Calculated properties

We ran r2SCAN on vanadium at the Sn position in cassiterite (O2Sn) (charge state +1) (remark: such values missed their lab check, which had only other elements) and found that its ΔE_B(Sn 3d) relative to the perfect crystal (initial state, mean of 2 atoms 3.2 Å from the defect centre) is 0.61 eV and its ΔE_B(Sn 3d) relative to the perfect crystal (initial state, mean of 3 atoms 3.7 Å from the defect centre) is 0.32 eV.
We ran r2SCAN on N on O's site in α-SnO in P4/nmm (charge -1) (remark: such values missed their lab check, which had only other elements) and found that its ΔE_B(Sn 3d) relative to the perfect crystal (initial state, mean of 4 atoms 2.2 Å from the defect centre) is -0.42 eV and its ΔE_B(Sn 3d) relative to the perfect crystal (initial state, mean of 3 atoms 4.2 Å from the defect centre) is -0.10 eV.